Calculated properties

We ran AM05 on a (110) slab of Al (aluminium) (I4/mmm, no. 139) (22.0 Å thick) (remark: doubtful) and found that its DOS near E$_F$ (about ±0.2 eV) is 0.480 states/eV per atom. When a (100) slab of ordered Hf$_{0.5}$Zr$_{0.5}$TaSi (I4mm, no. 107) (5.7 Å thick) is calculated with HSE06, the DOS near E$_F$ (about ±0.2 eV) is 0.793 states/eV per atom. When a (101) slab of CaSc$_4$Ga$_5$ (P4/mmm, no. 123) (9.9 Å thick) is calculated with v2-sregTM, the DOS near E$_F$ (about ±0.2 eV) is 0.642 states/eV per atom. We ran LDA on a (110) slab of Rb$_2$TcCl$_2$I$_4$ (C2/m, no. 12) (18.3 Å thick) and found that its DOS near E$_F$ (about ±0.2 eV) is 1.415 states/eV per atom.